compound & method & d$_{TS}$(Mo-N), breaking bond [angstrom] & ν‡ (magnitude of the imaginary frequency, fixed slab) [cm^-1] & net atomic Bader charges summed over the adsorbate in the transition state [e] & zero-point energy contribution to the forward activation barrier [eV] \\
\hline
the reaction Mo(HN(CH3)2)(NH)* → Mo(NH)* + HN(CH3)2* on Mo/N-terminated β-Mo2N(001) & rev-vdW-DF2 & 2.69 & 134 & -0.22 & -0.06 \\